| Crystal | Symmetry | Theory | Result |
|---|---|---|---|
| palladium platinum arsenide Pd3PtAs2 | Cmc2_1 | r²SCAN | states at the Fermi level 0.31 per eV per atom |
| Heusler LaAg2In | - | r²SCAN | interband ε2 (3 eV) 9.5; interband ε2 (5 eV) 7.3 |
| sodium platinum scandium oxide Na3PtSc3O8 | R-3m | r²SCAN | mean Bader basin volume (Na) 8.1 Å³; mean Bader basin volume (Pt) 13.1 Å³; mean Bader basin volume (Sc) 8.4 Å³; mean Bader basin volume (O) 15.1 Å³ |
| Mn2Nb3VO12 | Pc | r2SCAN+U | electrons per atom (filled shells, Mn 3d) 5.1; band centre from the valence band top (filled shells, Mn 3d) -2.34 eV; electrons per atom (filled shells, Nb 4d) 2.5; band centre from the valence band top (filled shells, Nb 4d) -4.80 eV; electrons per atom (filled shells, V 3d) 2.8; band centre from the valence band top (filled shells, V 3d) -4.51 eV |